At the rev-vdW-DF2 level, CH3 on Ru(0001) in the presence of 5.9 nm⁻² of preadsorbed CH3 (A = 1.02 nm²) (remark: this method missed its lab check on clean surfaces) shows an adsorption energy E_ads (negative = bound) of -2.09 eV and a coverage-induced change in adsorption energy from the clean surface (positive if weaker) of 0.39 eV.
At the optB88-vdW//rev-vdW-DF2 level, Ir(acac)3 adsorbed on Ir(111) precovered with 3.7 CO per nm² (1.61 nm² cell, acac: acetylacetonate) (remark: the same calculation in rev-vdW-DF2 missed its lab check on clean surfaces) shows an adsorption energy E_ads (negative = bound) of -1.68 eV and a coverage-induced change in adsorption energy from the clean surface (positive if weaker) of 0.54 eV.
At the HSE06-D3//r2SCAN+rVV10 level, H2O2 adsorbed on aminated monoclinic HfO2(001), with 3.8 bridging NH2 and 3.8 bridging OH per nm² (coverage 0.95 per nm², intact) (remark: not checked against measurements; the surface is metastable, as it has a lower form) shows an adsorption energy (negative if bound) of -0.93 eV.
At the rev-vdW-DF2 level, N2H4 on Mo(110) in the presence of preadsorbed acac (2.3 ligands/nm²) (1.75 nm² cell, acac: acetylacetonate) (remark: this method missed its lab check on clean surfaces; the layer has a lower arrangement that the search missed) shows an adsorption energy E_ads (negative = bound) of -1.75 eV.